First-principles data

r2SCAN run on Mg3Zn3S2Se4 (P3m1), at 2 GPa finished: hole mass (harmonic mean over directions) = 0.466 m_e
LDA run on NaAuC2 (P4/mmm), +1% biaxial strain in the (001) plane finished: computed band gap = 1.42 eV
PET-MAD-S 1.6 (machine-learned potential) run on CGe13Si2 (P3m1), +2% biaxial strain in the (0001) plane finished: volume = 21.8 Å³/atom
HSE06 run on MgAgAs-type ScAuSn (remark: doubtful: it includes the strain energy of another functional's geometry) finished: formation energy = -0.86 eV/atom
HSE06 run on LiSc2BiO6 (R3), -2.25% biaxial strain in the (0001) plane finished: volume = 11.6 Å³/atom
PBEsol run on SiGe5O12 (Cm), at 3 GPa finished: volume = 13.3 Å³/atom
WC run on CoFeBi2O8 (Cmmm), +1.5% biaxial strain in the (100) plane (remark: doubtful: the result may owe much to the strain of another method's geometry) finished: largest spin moment on one atom = 2.102 μB
v2-sregTM run on Pb2MnTe4 (R-3m) finished: density of states within about 0.2 eV of the Fermi level = 0.483 states/eV per atom, spin polarisation near the Fermi level = 55.54 %, largest spin moment on one atom = 3.820 μB
QSGW run on chalcopyrite MgSiAs2 (I-42d), +2.25% shear strain between [100] and [001] finished: onset of strong absorption (10 per μm) = 3.031 eV, reflectance at 589 nm = 27.63 %, refractive index at 589 nm = 3.216, extinction coefficient at 589 nm = 0.000, refractive index at 193 nm = 1.780, extinction coefficient at 193 nm = 2.486
evGW0@r2SCAN run on Zn4P6N12S (I-43m) finished: computed band gap = 6.15 eV
LDA run on C8H6Br2N2 (Pca2_1) (remark: doubtful) finished: mean electron effective mass = 1.58 m_e
r2SCAN+D3(BJ) run on BiAsOS2 (P4/nmm) finished: formation energy = -0.64 eV/atom